DFT results

We ran r2SCAN+rVV10 on LaNi4Pt (Cmmm, #65) and found that its net spin moment is 0.29 μB/atom.
We ran DFT-r2SCAN on SrCu2Sn2 (C2/m) and found that its net spin moment is 0.00 μB/atom.
When Ba2In2Bi3 (C2/m, #12) is calculated with r2SCAN+rVV10, the net spin moment is 0.00 μB/atom.
We ran r2SCAN+rVV10 on CuMg2InTe4 (I-42m) and found that its net spin moment is 0.00 μB/atom.